optPBE-vdW gives Ga at the Zn position in Sc4Zn in I4/mmm (1 out of 5) an electronic density of states near the Fermi level (within about 0.4 eV) of 1.485 states/eV per atom.